Calculated properties

## m-ZrO₂, zirconium-site niobium complexed with an interstitial fluorine atom, charge -1, spin 1/2, about C1 symmetry, nucleus: O with 3 Zr at 2.16 to 2.24 Å and 1 Nb at 2.24 Å, 2.24 Å from the atom with the most spin
PBEsol on HSE06 geometries results
isotropic ¹⁷O hyperfine constant A_iso: -2.09 MHz
anisotropic ¹⁷O hyperfine coupling constant b (A∥ = a + 2b): -3.18 MHz
¹⁷O NQCC: 0.42 MHz
net unpaired spin inside the atomic Voronoi polyhedron: 0.027 electrons

## monoclinic HfO₂, interstitial rhodium atom, charge +2, spin 1/2, about Ci symmetry, nucleus: O with 3 Hf at 2.04 to 2.12 Å, 4.99 Å from the atom with the most spin, mean of 2 alike
r²SCAN on HSE06 geometries results
remark: in a test radical the isotropic part was over 25% off the all-electron value
isotropic ¹⁷O hyperfine constant A_iso: -1.37 MHz
anisotropic ¹⁷O hyperfine coupling constant b (A∥ = a + 2b): -0.81 MHz

## alpha-quartz SiO2 (space group P3221), S on O's site next to a vacancy of O, charge +1, spin 1/2, about C1 symmetry, nucleus: O with 2 Si at 1.61 Å, 4.64 Å from the atom with the most spin
DD-PBE0 on HSE06 geometries results
remark: this charge is never the stable one
isotropic ¹⁷O hyperfine constant A_iso: -12.4 MHz
anisotropic ¹⁷O hyperfine coupling constant b (A∥ = a + 2b): -1.21 MHz
¹⁷O NQCC: -5.49 MHz
net unpaired spin inside the atomic Voronoi polyhedron: 0.009 electrons

## alpha-Al₂O₃ (space group R3̄c), aluminum-site yttrium complexed with aluminum-site yttrium, charge +2, spin 1, about C1 symmetry, nucleus: O with 4 Al at 1.88 to 2.02 Å, 2.46 Å from the atom with the most spin
hybrid DFT (HSE06) results
isotropic ¹⁷O hyperfine constant A_iso: -7.36 MHz
anisotropic ¹⁷O hyperfine coupling constant b (A∥ = a + 2b): -9.29 MHz
¹⁷O NQCC: -1.16 MHz
asymmetry parameter η: 0.49
net unpaired spin inside the atomic Voronoi polyhedron: 0.106 electrons
s-projected spin magnetization within the atom's PAW sphere: 0.003 electrons

## HfZrO₄ (space group Pc), oxygen-site fluorine complexed with hafnium-site titanium, polar orthorhombic phase, Hf and Zr in alternate (001) planes, charge 0, spin 1/2, on the O site with 2 Hf and 1 Zr at a mean 2.11 Å, about C1 symmetry, nucleus: O with 1 Ti at 2.08 Å, 2 Zr at 2.12 to 2.24 Å and 1 Hf at 2.22 Å, 2.08 Å from the atom with the most spin
DD-PBE0 on HSE06 geometries results
isotropic ¹⁷O hyperfine constant A_iso: 2.47 MHz
anisotropic ¹⁷O hyperfine coupling constant b (A∥ = a + 2b): -1.37 MHz
¹⁷O NQCC: -1.22 MHz
net unpaired spin inside the atomic Voronoi polyhedron: 0.004 electrons

## wurtzite ZnO, zinc-site lithium complexed with zinc-site magnesium, charge 0, spin 1/2, about Cs symmetry, nucleus: O with 1 Li at 1.88 Å and 3 Zn at 1.94 to 1.95 Å, 3.41 Å from the atom with the most spin, mean of 2 alike
DD-PBE0 on HSE06 geometries results
isotropic ¹⁷O hyperfine constant A_iso: -2.06 MHz
anisotropic ¹⁷O hyperfine coupling constant b (A∥ = a + 2b): -3.43 MHz
¹⁷O NQCC: 2.76 MHz
net unpaired spin inside the atomic Voronoi polyhedron: 0.019 electrons

## alpha-quartz GeO2 (space group P3121), Al on Ge's site next to P on Ge's site, charge +1, spin 1/2, about C1 symmetry, nucleus: O with 1 Al at 1.69 Å and 1 Ge at 1.72 Å, 2.73 Å from the atom with the most spin
r²SCAN on HSE06 geometries results
remark: HSE06, which gave the structure, may spread the hole too far; in a test radical the isotropic part was over 25% off the all-electron value
isotropic ¹⁷O hyperfine constant A_iso: -9.18 MHz
anisotropic ¹⁷O hyperfine coupling constant b (A∥ = a + 2b): -15.9 MHz

## tetragonal SrTiO3 (space group I4/mcm), Ru on Ti's site, charge +2, spin 1, about C1 symmetry, nucleus: O with 1 Ru at 1.86 Å, 1 Ti at 2.16 Å and 2 Sr at 2.70 to 2.74 Å, 1.86 Å from the atom with the most spin, mean of 2 alike
DD-PBE0 on HSE06 geometries results
remark: some of the distortion may be the host's own
isotropic ¹⁷O hyperfine constant A_iso: -2.97 MHz
anisotropic ¹⁷O hyperfine coupling constant b (A∥ = a + 2b): -10.5 MHz
¹⁷O NQCC: 3.10 MHz
net unpaired spin inside the atomic Voronoi polyhedron: 0.100 electrons